First-principles data

hybrid DFT (HSE06) run on TlAgI₂ (space group #140), (100) surface plane, 8.2 Å thin film finished: electron affinity = 4.03 eV